First-principles data

According to r²SCAN on PBEsol geometries, random substitution of nitrogen by chlorine in cubic HfN (hafnium(III) nitride) (No. 225) (defect-to-lattice-site ratio 2.9:100, corresponding to 6% of the nitrogen positions) has an approx. Hf share of PDOS(E_F) of 83 %, an approx. N share of PDOS(E_F) of 16 % and an approx. Cl share of PDOS(E_F) of 1 %.